Compound, Space group, Case, Theory, Remark, Result
MgAsS3, #12, holes, r²SCAN with spin–orbit coupling, -, "Seebeck coefficient (1e+18 cm⁻³ doping, 900 K) 822 uV/K; Seebeck coefficient (1e+19 cm⁻³ doping, 900 K) 624 uV/K; Seebeck coefficient (1e+20 cm⁻³ doping, 900 K) 425 uV/K; Seebeck coefficient (1e+21 cm⁻³ doping, 900 K) 228 uV/K"
nickel palladium telluride NiPd2Te2, #72, -, r²SCAN, -, phonon cutoff frequency 261 cm-1; average phonon frequency 123 cm-1; Debye temperature from the mean phonon frequency 236 K; widest gap in the phonon density of states 0 cm-1; zero-point energy 22.9 meV per atom; heat capacity per unit mass at constant volume and 298 K 0.229 J g⁻¹ K⁻¹
Sr2SiS4, #11, holes, HSE06 with spin–orbit coupling, -, "Seebeck coefficient (1e+18 cm⁻³ doping, 600 K) 677 uV/K; Seebeck coefficient (1e+19 cm⁻³ doping, 600 K) 479 uV/K; Seebeck coefficient (1e+20 cm⁻³ doping, 600 K) 283 uV/K; Seebeck coefficient (1e+21 cm⁻³ doping, 600 K) 110 uV/K"
Mn4P6ON12, #217, at 600 kelvin, r²SCAN, -, frequency ω at which the normalized cumulative κ_L of 100 nm grains reaches 50% 89 cm-1; frequency ω at which the normalized cumulative κ_L of 100 nm grains reaches 90% 446 cm-1
Ba-Sn compound BaSn, #63, -, r²SCAN, -, average phonon frequency 83 cm-1; Debye temperature from the mean phonon frequency 159 K; widest gap in the phonon density of states 24 cm-1; zero-point energy 15.4 meV per atom; heat capacity per unit mass at constant volume and 298 K 0.192 J g⁻¹ K⁻¹
B4C (tetraboron carbide), #8, -, r²SCAN, signs depend on the cell's orientation, second harmonic generation (SHG) coefficient d33 -2.55 pm/V; second harmonic generation (SHG) coefficient d11 -1.68 pm/V; second harmonic generation (SHG) coefficient d13 0.44 pm/V; second harmonic generation (SHG) coefficient d32 -0.25 pm/V; second harmonic generation (SHG) coefficient d12 0.24 pm/V; second harmonic generation (SHG) coefficient d31 -0.20 pm/V
barium bismuth oxide Ba5Bi2O2, #123, electrons, HSE06 with spin–orbit coupling, -, peak relaxation-time-normalized power factor at 300 K 2.6 ×10¹⁰ W/(m K² s); peak relaxation-time-normalized power factor at 600 K 6.5 ×10¹⁰ W/(m K² s); peak relaxation-time-normalized power factor at 900 K 11 ×10¹⁰ W/(m K² s)
Pd(SO4)2, C2/m, electrons, HSE06 with spin–orbit coupling, -, "Seebeck coefficient (1e+18 cm⁻³ doping, 300 K) -640 uV/K; Seebeck coefficient (1e+19 cm⁻³ doping, 300 K) -443 uV/K; Seebeck coefficient (1e+20 cm⁻³ doping, 300 K) -251 uV/K; Seebeck coefficient (1e+21 cm⁻³ doping, 300 K) -97 uV/K"